First-principles data

Task: estimate the DFT-r2SCAN result for an extra Ti atom in amorphous AlN (charge +4, Fermi level at mid-gap, mean over cells' lowest sites) (remark: not checked against measurements; a learned potential made the glass).
Answer: solution energy (against bulk Ti) 1.75 eV and solution energy (against a free Ti atom) -2.90 eV

Task: estimate the DFT-r2SCAN result for Pt on C's site in W2C [P-31m] (the lowest of the inequivalent sites, rich limits set by the pure elements or spontaneous vacancies, ignoring other compounds) (remark: not checked against measurements).
Answer: solution energy (W-rich, Pt from bulk Pt) 4.55 eV and solution energy (C-rich, Pt from bulk Pt) 4.63 eV

Q: What does r2SCAN+rVV10 on rescaled r2SCAN geometries give for interstitial I in PtAl2 [Fm-3m] (most stable site, I takes a site of Pt and pushes that atom out, I next to 8 Al and 1 Pt, host Pt displaced off the lattice sites, I taken from I2 gas) (remark: not checked against measurements; the lowest interstitial has a host atom off its site, which may take a high barrier to reach; in the undisturbed crystal it would dissolve less, bind to vacancies much more strongly and perhaps move faster)?
A: The solution energy (without zero-point energy) is 2.04 eV and the solution energy (with zero-point energy from r2SCAN) is 2.05 eV.

Q: What does PBEsol on rescaled r2SCAN geometries give for Bᵢ in Sc-Al compound ScAl [Pm3̄m] (most stable site, B next to 2 Al and 4 Sc, B taken from B2H6 with release of H2) (remark: not checked against measurements)?
A: The solution energy (without zero-point energy) is 1.15 eV and the solution energy (with zero-point energy from r2SCAN) is 0.83 eV.

Task: estimate the DFT-r2SCAN result for Feᵢ in titanium carbide TiC [Fm3̄m] (remark: not checked against measurements).
Answer: solution energy (against bulk Fe) 5.92 eV

Task: estimate the RPBE on r2SCAN geometries result for K_Mo in molybdenum phosphide MoP [P6̄m2] (rich limits set by the pure elements or spontaneous vacancies, ignoring other compounds) (remark: not checked against measurements).
Answer: solution energy (Mo-rich, K from bulk K) 5.46 eV and solution energy (P-rich, K from bulk K) 4.21 eV

Task: estimate the PBEsol on r2SCAN geometries result for In on C's site in HfC [Fm-3m] (remark: not checked against measurements).
Answer: solution energy (against bulk In and diamond) 6.36 eV

Task: estimate the DFT-r2SCAN result for Cd_Ru in Ru-Ti compound RuTi [Pm3̄m] (rich limits set by the pure elements or spontaneous vacancies, ignoring other compounds) (remark: not checked against measurements).
Answer: solution energy (Ru-rich, Cd from bulk Cd) 2.72 eV and solution energy (Ti-rich, Cd from bulk Cd) 1.02 eV

Task: estimate the PBEsol on r2SCAN geometries result for an Rh atom added to borophosphosilicate glass (3 B : 2 P : 14 Si) (charge +2, Fermi level at mid-gap, mean over cells' lowest sites) (remark: not checked against measurements; the glass is a bond-switching model).
Answer: solution energy (against bulk Rh) 6.34 eV and solution energy (against a free Rh atom) -0.34 eV

Q: What does rev-vdW-DF2 on r2SCAN+rVV10 geometries give for one Ar atom in a-SiOₓ (x = 1.5, Si₄₄O₆₆ model) (at one cell's lowest site, centred 3.1 Å from the nearest atom of the undisturbed glass, closest contact Ar to O 3.13 Å) (remark: not checked against measurements; the glass is a bond-switching model)?
A: The solution energy (from the free gas, negative if bound) is -0.22 eV.

Q: What does PBEsol on r2SCAN geometries give for Nb on Ni's site in Ni3Si [Pm-3m] (rich limits set by the pure elements or spontaneous vacancies, ignoring other compounds) (remark: not checked against measurements)?
A: The solution energy (Ni-rich, Nb from bulk Nb) is 1.28 eV and the solution energy (Si-rich, Nb from bulk Nb) is 0.58 eV.

Task: estimate the PBEsol on r2SCAN geometries result for Wᵢ in molybdenum silicide Mo₃Si [Pm3̄n] (remark: not checked against measurements; it pushes an atom of Si off its site).
Answer: solution energy (against bulk W) 7.71 eV

Q: What does RPBE on r2SCAN geometries give for K_Mo in Mo [Im3̄m] (remark: not checked against measurements)?
A: The solution energy (against bulk K) is 6.57 eV.

Q: What does DFT-r2SCAN give for Ptᵢ in Ti₂CN [I4₁/amd] (an ordered alloy) (remark: not checked against measurements; it pushes an atom of N off its site)?
A: The solution energy (against bulk Pt) is 9.20 eV.

Task: estimate the DFT-r2SCAN result for an added Rh atom in a-Al₂SiO₅ (charge 0, mean over cells' lowest sites) (remark: not checked against measurements; a learned potential made the glass).
Answer: solution energy (against bulk Rh) 2.94 eV and solution energy (against a free Rh atom) -2.47 eV

Q: What does RPBE on r2SCAN geometries give for Niᵢ in titanium silicide TiSi₂ [Cmcm] (remark: not checked against measurements)?
A: The solution energy (against bulk Ni) is 0.00 eV.